{"compound": "film of cubic AgBr(100) on tetragonal BaHfN2(001), lattice match 2", "method": "r2SCAN+rVV10 with HSE06 band edges", "hole barrier from AgBr into BaHfN2 [eV]": -1.63, "electron barrier from BaHfN2 into AgBr [eV]": -1.83}
{"compound": "In(101)/Sr-terminated SrZrO3(010) (orthorhombic perovskite type) interface", "method": "r2SCAN+rVV10", "remark": "this method failed a lab check: a work of adhesion's change between two substrates", "W_sep [J/m2]": 0.730, "Wad (capped at 2γ_metal) [J/m2]": 0.727, "contact angle (CA) [deg]": 66.0}
{"compound": "cubic TmMg(110) on top of cubic ZnS(110)", "method": "r2SCAN+rVV10", "shortest interfacial contact distance [Å]": 2.75, "potential step due to the interface dipole [eV]": -0.354}
{"compound": "tetragonal CsAgO(110) on top of cubic CaSe(100)", "method": "r2SCAN+rVV10", "W_sep [J/m2]": 0.374, "shortest interfacial contact distance [Å]": 2.32, "potential step due to the interface dipole [eV]": -1.91}
{"compound": "film of cubic GaSb(110) on zinc-blende ZnTe(110)", "measured": "the interface of GaSb with ZnTe: valence band offset = 0.34 eV (GaSb's edge is the higher, (110) face, crystalline ZnTe on GaSb(110), photoemission), conduction band offset = 1.25 eV (in size, crystalline ZnTe on GaSb(110), photoemission)", "method": "r2SCAN+rVV10 with HSE06 band edges", "hole barrier from GaSb into ZnTe [eV]": 0.791, "electron barrier from ZnTe into GaSb [eV]": -0.629}
{"compound": "tetragonal VNi3(101)/cubic La2Hf2O7(110)", "method": "r2SCAN+rVV10 with HSE06 band edges", "remark": "this method failed a lab check: a barrier's change between two metals on one substrate", "ΦBn [eV]": 1.54, "ΦBp [eV]": 4.36}
{"compound": "film of cubic KCl(100) on cubic SrTiO3(100)", "method": "r2SCAN+rVV10 with HSE06 band edges", "hole barrier from KCl into SrTiO3 [eV]": -0.387, "electron barrier from SrTiO3 into KCl [eV]": 2.87}
{"compound": "film of orthorhombic CaH2(011) on double perovskite Ca3WO6(10-1)", "method": "r2SCAN+rVV10 with HSE06 band edges", "hole barrier from CaH2 into Ca3WO6 [eV]": 1.59, "electron barrier from Ca3WO6 into CaH2 [eV]": 1.10}
{"compound": "tetragonal BaSrTi2O6(110) [perovskite (100)] on top of cubic CsCl(110), lattice match 3", "method": "r2SCAN+rVV10", "W_sep [J/m2]": 0.611, "shortest interfacial contact distance [Å]": 2.69, "potential step due to the interface dipole [eV]": 1.40}
{"compound": "GaAs/AlP interface (substrate: GaAs(001))", "method": "HSE06 + SOC", "electron barrier from GaAs into AlP [eV]": -0.337, "hole barrier from GaAs into AlP [eV]": 0.919, "calculated bandgap of GaAs [eV]": 1.30, "calculated bandgap of AlP [eV]": 1.89}
{"compound": "two-layer LuCl(OH)2 slab", "method": "r2SCAN+rVV10", "work of separation W_sep [J/m2]": 0.780, "interlayer sliding stiffness [GPa/nm]": 45.7, "vdW gap between facing atomic planes [Å]": 0.936}
{"compound": "P21/m ZrS3(001) on P4/nmm WO3(001)", "method": "r2SCAN+rVV10 with HSE06 band edges", "hole barrier from ZrS3 into WO3 [eV]": 1.74, "electron barrier from WO3 into ZrS3 [eV]": 2.04}
{"compound": "film of cubic TiPtSn(100) on tetragonal BiOF(001)", "method": "r2SCAN+rVV10 with HSE06 band edges", "hole barrier from TiPtSn into BiOF [eV]": 3.22, "electron barrier from BiOF into TiPtSn [eV]": 0.226}
{"compound": "vertical MoSTe/PtSeTe heterostructure of monolayers", "method": "r2SCAN+rVV10", "interface binding energy [meV/Å²]": 15.7, "vertical distance between the layers [Å]": 3.90, "interface dipole barrier [eV]": -0.112}
{"compound": "ZrNI on SnS", "method": "r2SCAN+rVV10 with HSE06 band edges", "electron barrier from SnS into ZrNI [eV]": -1.30}
{"compound": "Pnma YF3(010) on F-43m CdSe(110)", "method": "r2SCAN+rVV10 with HSE06 band edges", "hole barrier from YF3 into CdSe [eV]": -4.73, "electron barrier from CdSe into YF3 [eV]": 4.20}